Calculated properties

Compound & Symmetry & System & Functional & Remark & Result & experimental value \\
\hline
Ta₂CuAl₅ & #123 & Cu(Ta)⁰ (next to 8 Al and 4 Cu), 32-atom cell & r²SCAN & - & N(E) within ~0.4 eV of E_F 0.367 states/eV per atom & - \\
Sr8Bi4OF2 & I4/mmm & Ge substituting for Bi (14-fold site), 1 in 8 & BEEF-vdW & doubtful: it includes the strain energy of another functional's geometry & substitution energy E_sub 1.6 eV & - \\
NaBC(112̄0) surface & #194 & 5.6 Å film & DFT-LDA & - & calculated E_g (direct) 1.004 eV & - \\
Au₅Ag₄Zn₄ & #2 & Vac(Ag)⁰, 26-atom cell & DFT-LDA & doubtful & N(E) within ~0.4 eV of E_F 0.307 states/eV per atom & - \\
L12-ordered CoPt₃ & - & - & optB88-vdW & - & N(E) within ~0.2 eV of E_F 1.484 states/eV per atom; average Fermi velocity 3.103 10⁵ m/s; spin polarization around the Fermi energy -41.69 %; largest local spin magnetic moment μ_spin 1.900 μ_B & ordered moment = 1.64 μB (L1_2 ordered, for Co, bulk, chemically ordered, polarized neutron scattering) \\
AuCoO₂ & #194 & Zn(Co), 1 in 8 & HSE & doubtful & calculated largest gap near E_F 1.232 eV; M_tot per cell 0.000 μ_B; largest local spin magnetic moment μ_spin 0.000 μ_B & - \\
MgYbGa₄ & #187 & Sr(Yb), 1 in 6 & r²SCAN & doubtful & substitution energy E_sub 0.6 eV & - \\
Te₂Se & #186 & freestanding sheet, 1 layer & LDA (VWN) & - & hole eff. mass (directional harmonic avg.) 0.701 m0 & - \\
CsB3H8 & Cmcm & neutral B vacancy (3-fold site), 72-atom cell, from the pure elements & DFT-LDA & doubtful: it includes the strain energy of another functional's geometry & E_form 2.7 eV & - \\
Ir3Co & Imm2 & (100) surface, 8.1 Å film & r²SCAN & - & magnetic moment 0.8 μB per atom & - \\
Ag₆SnSb & #25 & - & r²SCAN & - & calculated VBM–CBM gap 0.0 eV & - \\
W4STe7 & P3m1 & I substituting for Te (site 1 of 7), 1 in 28 & HSE & doubtful: it includes the strain energy of another functional's geometry & substitution energy E_sub 1.4 eV & - \\
Mn4CoAl5 & P4/mmm & (110) surface, 5.8 Å film & HSE & - & magnetic moment 1.7 μB per atom & - \\
Sc₁₀Sb₃Te₃ & #189 & Bi(Sc) (next to 3 Sb, 2 Sc and 3 Te), 1 in 20 & optB88-vdW & doubtful: it includes the strain energy of another functional's geometry & substitution energy E_sub 2.0 eV & - \\
Sr3As2 & P-3m1 & (0001) surface, 13.5 Å film & WC & doubtful: it includes the strain energy of another functional's geometry & E_surf 0.5 J m⁻² & - \\
CaCu₉Cd₂(1 0 0) surface & #127 & 12.4 Å film & DFT-LDA & - & N(E) within ~0.2 eV of E_F 0.302 states/eV per atom & - \\